Simulation summary

compound & space group & method & electronic contribution to the dielectric constant from r2SCAN & measured \\
\hline
Ga2 S3 & Imm2 & r²SCAN & 5.48 & Ga2 S3 (γ, F-43m): electronic permittivity = 5.8 (298 K, infrared reflectivity) \\
As1 O5 Ta1 & Ama2 & r²SCAN & 3.55 & - \\
Pb1 S6 Sc2 Zr1 & C2/m & r²SCAN & 7.13 & - \\
Ca1 O6 Sr2 W1 & P2$_{1}$/c & r²SCAN & 3.99 & - \\
O6 Tl2 W1 & P321 & r²SCAN & 6.74 & - \\
Ge7 O16 Si1 & Fmmm & r²SCAN & 3.90 & - \\
Al2 Li2 O16 Te1 W3 & P2 & r²SCAN & 4.23 & - \\
C1 F2 Y2 & P$\bar{3}$m1 & r²SCAN & 6.11 & - \\
InAlSe2 & C2/c & r²SCAN & 9.19 & - \\
ZnBeTe2 & Pmc21 & r²SCAN & 7.27 & - \\
In2SiSe4 & I222 & r²SCAN & 7.10 & - \\
F6 Nb1 Tl1 & R$\bar{3}$ & r²SCAN & 2.72 & - \\
Ca3 Cu4 N4 Sr1 & P$\bar{4}$m2 & r²SCAN & 10.54 & - \\
Pb1 S1 & C2/c & r²SCAN & 11.64 & Pb1 S1 (NaCl type, Fm-3m): electronic permittivity = 17.2 (300 K) \\
Cu1 Ga8 Li7 Te16 & P$\bar{4}$ & r²SCAN & 7.21 & - \\
Bi2 I1 O4 Sc1 & P4/mmm & r²SCAN & 6.32 & - \\
Ba1 Hg1 S2 & Pa$\bar{3}$ & r²SCAN & 4.98 & - \\
monoclinic AlNbO$_{4}$ & C2/m & r²SCAN & 3.90 & - \\
rock-salt SrO & Fm-3m & r²SCAN & 3.52 & electronic permittivity = 3.2 (rock-salt) \\
Cu2 Pa1 Rb1 S4 & C2/m & r²SCAN & 6.05 & - \\
Ba1 Cu1 Se3 Y1 & Cmcm & r²SCAN & 6.69 & - \\
Ge1 Si2 Sn1 & I$\bar{4}$2d & r²SCAN & 14.19 & - \\
Bi1 Li1 S2 & C2/c & r²SCAN & 10.28 & - \\
Ca3 S4 Sn1 & Pm$\bar{3}$m & r²SCAN & 11.49 & - \\